DFT results

(2×1)-O/W(110) with 1/2 ML of O at 3-fold sites, reaction Ru(EtCp)2 → C14H17Ru* + H* (by C-H scission, on the surface's metal atoms; Ru(EtCp)2 = bis(ethylcyclopentadienyl)ruthenium) at a full inhibitor layer of aniline (bound by aniline → C6H6N* + ½ H2; 3.5 per nm²), 1.70 nm² cell / r2SCAN+rVV10 (remark: not checked against measurements; an unconfirmed saddle; the inhibitors move aside, over an unknown barrier) / transition-state energy (relative to the separated reactants) 1.88 eV / activation barrier (from the adsorbed state) 2.45 eV / shift of the transition-state energy by the inhibitor (inhibited less uninhibited surface, each at its best site) 2.37 eV
bare Ru(0001) surface, reaction Hf(NMe2)4 → C8H23HfN4* + H* (by C-H scission; Hf(NMe2)4 = tetrakis(dimethylamido)hafnium) at a full inhibitor layer of benzenethiol (bound by PhSH → C6H5S* + ½ H2; 1.9 per nm²), less one molecule per cell,, 1.57 nm² cell / r2SCAN+rVV10 (remark: not checked against measurements) / transition-state energy (relative to the separated reactants) -2.41 eV / activation barrier (from the adsorbed state) 0.45 eV / shift of the transition-state energy by the inhibitor (inhibited less uninhibited surface, each at its best site) 1.16 eV / reaction energy (from the separated reactants to the adsorbed products) -3.13 eV
amorphous SiO2 with 4.1 OH per nm², reaction O-H* + RuCpEt(CO)2 → O-RuEt(CO)2* + CpH (RuCpEt(CO)2 = dicarbonyl(cyclopentadienyl)(ethyl)ruthenium) at a full inhibitor layer of bis(dimethylamino)dimethylsilane (bound by SiMe2(NMe2)2 + H* → SiC4H12N* + C2H7N; 2.1 per nm²), less one molecule per cell,, 1.45 nm² cell / optB88-vdW//r2SCAN+rVV10 (remark: not checked against measurements; one patch of a glass that a learned potential made; the reference layer relaxed to a lower form; the slab has a lower form) / transition-state energy (relative to the separated reactants) 1.05 eV / activation barrier (from the adsorbed state) 2.07 eV / shift of the transition-state energy by the inhibitor (inhibited less uninhibited surface, each at its best site) 0.92 eV / reaction energy (from the separated reactants to the adsorbed products) 0.52 eV / reaction energy (from the separated reactants to the separated products) 0.43 eV
amorphous Al2O3 with 7.2×10¹⁴ OH/cm², reaction [C6H5O3P]H* + MoCl5 → [C6H5O3P]MoCl4* + HCl at a full inhibitor layer of phenylphosphonic acid (bound by PhPO3H2 + OH* → PC6H6O3* + H2O; 3.6 per nm²), 1.11 nm² cell / optB88-vdW//r2SCAN+rVV10 (remark: not checked against measurements; one patch of a glass that a learned potential made; the slab has a lower form) / transition-state energy (relative to the separated reactants) 1.05 eV / activation barrier (from the adsorbed state) 2.08 eV
bare Cu(111) surface, reaction Mn(EtCp)2 → C14H17Mn* + H* (by C-H scission; Mn(EtCp)2 = bis(ethylcyclopentadienyl)manganese), 0.88 nm² cell / RPBE//r2SCAN+rVV10 (remark: r2SCAN+rVV10 missed its lab check on barriers; crowded by its periodic images; the gas's spin state is unsure) / transition-state energy (relative to the separated reactants) 0.88 eV
amorphous HfO2 with 6.7×10¹⁴ OH/cm², reaction O-H* + HfCl4 → O-HfCl3* + HCl at a full inhibitor layer of 1,3-dimethylimidazol-2-ylidene (bound by IMe + H* → C5H9N2*; 0.8 per nm²), 1.19 nm² cell / ωB97M-V//r2SCAN+rVV10 (remark: not checked against measurements; from a constrained structure, not a true saddle; one patch of a glass that a learned potential made; the products lie above the transition state) / transition-state energy (relative to the separated reactants) -1.80 eV / shift of the transition-state energy by the inhibitor (inhibited less uninhibited surface, each at its best site) -0.20 eV
hydrogen-passivated Si0.5Ge0.5(100)-(2×1) surface with a single H on every dimer atom, reaction Si-H* + Hf(NEtMe)4 → Si-Hf(NEtMe)3* + HNEtMe (Hf(NEtMe)4 = tetrakis(ethylmethylamido)hafnium), 1.22 nm² cell / r2SCAN+rVV10 (remark: this method missed its lab check on barriers; one random arrangement of the alloy) / transition-state energy (relative to the separated reactants) -0.27 eV
(0001) surface of wurtzite CoO bearing 5.7 bridging OH groups per square nanometre, representing cobalt native oxide, reaction Ru(tmm)(CO)3 → Ru(tmm)(CO)2* + CO (Ru(tmm)(CO)3 = tricarbonyl(trimethylenemethane)ruthenium) at a full inhibitor layer of aniline (bound by aniline + OH* → C6H6N* + H2O; 3.6 per nm²), less one molecule per cell,, 1.40 nm² cell / HSE06-D3(BJ)//r2SCAN+rVV10 (remark: not checked against measurements; from a constrained structure, not a true saddle) / transition-state energy (relative to the separated reactants) 1.38 eV / activation barrier (from the adsorbed state) 2.13 eV / shift of the transition-state energy by the inhibitor (inhibited less uninhibited surface, each at its best site) 0.20 eV
(2×1)-O/Mo(110) with 1/2 ML of O at 3-fold sites, reaction [C6H5N]H* + Ru(EtCp)2 → [C6H5N]Ru(EtCp)* + EtCpH (Ru(EtCp)2 = bis(ethylcyclopentadienyl)ruthenium) at a full inhibitor layer of aniline (bound by aniline → C6H6N* + ½ H2; 3.9 per nm²), 1.82 nm² cell / optB88-vdW//r2SCAN+rVV10 (remark: not checked against measurements; from a constrained structure, not a true saddle) / transition-state energy (relative to the separated reactants) 4.98 eV / activation barrier (from the adsorbed state) 5.84 eV
(0001)-oriented wurtzite ZnO with a hydroxyl-terminated surface carrying 5.6 bridged OH groups/nm², reaction O-[C3H9Si]* + Hf(NMe2)4 → O-Hf(NMe2)3* + [C3H9Si]NMe2 (Hf(NMe2)4 = tetrakis(dimethylamido)hafnium) at a full inhibitor layer of (dimethylamino)trimethylsilane (bound by SiMe3(NMe2) + H* → SiC3H9* + C2H7N; 2.8 per nm²), less one molecule per cell,, 1.44 nm² cell / r2SCAN+rVV10 (remark: not checked against measurements; an unconfirmed saddle; the polar slab has an unscreened field) / transition-state energy (relative to the separated reactants) -0.47 eV / activation barrier (from the adsorbed state) 1.47 eV
bare TiN(100), reaction MoCl5 → MoCl4* + Cl* at a full inhibitor layer of p-toluidine (bound by toluidine → C7H8N* + ½ H2; 5.6 per nm²), 1.78 nm² cell / rev-vdW-DF2//r2SCAN+rVV10 (remark: not checked against measurements; the top may be a constrained point on the way into the layer) / transition-state energy (relative to the separated reactants) 6.16 eV / shift of the transition-state energy by the inhibitor (inhibited less uninhibited surface, each at its best site) 10.99 eV
amorphous Si3N4 film surface with NH2 and NH site densities of 4.3 and 4.3 nm⁻², respectively, reaction N-H* + Hf(NMe2)4 → N-Hf(NMe2)3* + HNMe2 (Hf(NMe2)4 = tetrakis(dimethylamido)hafnium) at a full inhibitor layer of benzoic acid (bound by PhCOOH + NH2* → C7H5O2* + NH3; 4.3 per nm²), less one molecule per cell,, 1.16 nm² cell / ωB97M-V//r2SCAN+rVV10 (remark: not checked against measurements; a higher saddle may lie on the way; its edge-sharing tetrahedra may be unusually reactive; one patch of a glass that a learned potential made; the slab has a lower form) / transition-state energy (relative to the separated reactants) 2.60 eV / activation barrier (from the adsorbed state) 3.42 eV / shift of the transition-state energy by the inhibitor (inhibited less uninhibited surface, each at its best site) 3.58 eV
bare Co(0001) surface, reaction CoCp2 → C10H9Co* + H* (by C-H scission; CoCp2 = bis(cyclopentadienyl)cobalt) at a full inhibitor layer of acetic acid (bound by AcOH → C2H3O2* + ½ H2; 6.8 per nm²), less one molecule per cell,, 1.47 nm² cell / optB88-vdW//r2SCAN+rVV10 (remark: not checked against measurements; the inhibitors move aside, over an unknown barrier) / transition-state energy (relative to the separated reactants) 0.40 eV / shift of the transition-state energy by the inhibitor (inhibited less uninhibited surface, each at its best site) 1.41 eV / reaction energy (from the separated reactants to the adsorbed products) 0.06 eV